| Crystal | Theory | Remark | Result |
|---|---|---|---|
| single Ti adatom at a close-packed step of Ni(100) | transition-state theory on r2SCAN+rVV10 with RPBE's prefactor | this method missed its lab check on barriers; the prefactor is assumed, and may be tenfold off | rate per path of descending the step by exchange (25 °C) 510 s⁻¹; rate per path of descending the step by exchange (100 °C) 47000 s⁻¹; rate per path of descending the step by exchange (250 °C) 8.1e+06 s⁻¹; rate per path of descending the step by exchange (400 °C) 1.4e+08 s⁻¹ |
| single Zr adatom at an A step (with a square microfacet) of Ru(0001) | transition-state theory on PBEsol | the same calculation in r2SCAN+rVV10 missed its lab check on barriers; the prefactor is assumed, and may be tenfold off | rate per path of descending the step by exchange (25 °C) 120000 s⁻¹; rate per path of descending the step by exchange (100 °C) 3.6e+06 s⁻¹; rate per path of descending the step by exchange (250 °C) 1.7e+08 s⁻¹; rate per path of descending the step by exchange (400 °C) 1.4e+09 s⁻¹ |
| a single Cr adatom at an A step (with a square microfacet) of Au(111) | transition-state theory on PBEsol with r2SCAN+rVV10's prefactor | the same calculation in r2SCAN+rVV10 missed its lab check on barriers; the prefactor is assumed, and may be tenfold off; only a scale, as the barrier is under 3 kT | rate per path of descending the step by exchange (400 °C) 7.9e+10 s⁻¹ |
| lone Pt adatom on stepped Al(111) at the B step (triangular microfacet) | transition-state theory on r2SCAN+rVV10 | this method missed its lab check on barriers; the adatom is metastable, as it's lower once it enters or rearranges the surface; the prefactor is assumed, and may be tenfold off; only a scale, as the barrier is under 3 kT | rate per path of descending the step by exchange (25 °C) 1.7e+11 s⁻¹; rate per path of descending the step by exchange (100 °C) 2.8e+11 s⁻¹; rate per path of descending the step by exchange (250 °C) 5e+11 s⁻¹; rate per path of descending the step by exchange (400 °C) 7e+11 s⁻¹ |
| lone Zn adatom on stepped Pd(111) at the B step (triangular microfacet) | transition-state theory on RPBE with PBEsol's prefactor | the same calculation in r2SCAN+rVV10 missed its lab check on barriers; the slab's magnetism may be an artefact; the prefactor is assumed, and may be tenfold off | rate per path of descending the step by exchange (25 °C) 4.6e+07 s⁻¹; rate per path of descending the step by exchange (100 °C) 4e+08 s⁻¹; rate per path of descending the step by exchange (250 °C) 4.7e+09 s⁻¹; rate per path of descending the step by exchange (400 °C) 1.9e+10 s⁻¹ |
| single Ir adatom at a close-packed step of V(110) | transition-state theory on r2SCAN+rVV10 with PBEsol's prefactor | this method missed its lab check on barriers; the prefactor is assumed, and may be tenfold off | rate per path of descending the step by exchange (25 °C) 6e+06 s⁻¹; rate per path of descending the step by exchange (100 °C) 7.2e+07 s⁻¹; rate per path of descending the step by exchange (250 °C) 1.2e+09 s⁻¹; rate per path of descending the step by exchange (400 °C) 5.9e+09 s⁻¹ |
| a single Zr adatom at a close-packed step of Nb(110) | transition-state theory on r2SCAN+rVV10 with PBEsol's prefactor | this method missed its lab check on barriers; the slab's magnetism may be an artefact; the prefactor is assumed, and may be tenfold off | rate per path of descending the step by exchange (25 °C) 2500 s⁻¹; rate per path of descending the step by exchange (100 °C) 150000 s⁻¹; rate per path of descending the step by exchange (250 °C) 1.7e+07 s⁻¹; rate per path of descending the step by exchange (400 °C) 2.3e+08 s⁻¹ |
| single Pt adatom at an A step (with a square microfacet) of Ti(0001) | transition-state theory on r2SCAN+rVV10 with PBEsol's prefactor | this method missed its lab check on barriers; the search for paths was incomplete; the prefactor is assumed, and may be tenfold off | rate per path of descending the step by exchange (25 °C) 9.4e+06 s⁻¹; rate per path of descending the step by exchange (100 °C) 1.1e+08 s⁻¹; rate per path of descending the step by exchange (250 °C) 1.9e+09 s⁻¹; rate per path of descending the step by exchange (400 °C) 8.9e+09 s⁻¹ |
| a single Au adatom at a B step (with a triangular microfacet) of Zn(0001) | transition-state theory on PBEsol with r2SCAN+rVV10's prefactor | the same calculation in r2SCAN+rVV10 missed its lab check on barriers; the adatom is metastable, as it's lower once it enters or rearranges the surface; the prefactor is assumed, and may be tenfold off; only a scale, as the barrier is under 3 kT | rate per path of descending the step by exchange (25 °C) 6.4e+11 s⁻¹; rate per path of descending the step by exchange (100 °C) 7.4e+11 s⁻¹; rate per path of descending the step by exchange (250 °C) 8.6e+11 s⁻¹; rate per path of descending the step by exchange (400 °C) 9.4e+11 s⁻¹ |
| a single Mn adatom at a B step (with a triangular microfacet) of Ir(111) | transition-state theory on r2SCAN+rVV10 | this method missed its lab check on barriers; the prefactor is assumed, and may be tenfold off | rate per path of descending the step by exchange (25 °C) 0.00014 s⁻¹; rate per path of descending the step by exchange (100 °C) 0.25 s⁻¹; rate per path of descending the step by exchange (250 °C) 1300 s⁻¹; rate per path of descending the step by exchange (400 °C) 150000 s⁻¹ |